Task: estimate the DFT-PBEsol result for Pt₃PdZn₄ (Pmm2) (+2.25% biaxial strain parallel to (001), zero out-of-plane strain).
Answer: nearest-neighbor distance averaged over all atoms 2.635 Å, minimum first-shell coordination distance d_min of Pd 2.615 Å and longest Pd–X distance (X = first-shell neighbor) 2.824 Å

Q: What does PET-OMat-S (machine-learned potential) give for InGaAlP₃ (Imm2)?
A: The cell volume per atom is 22.6 A^3/atom.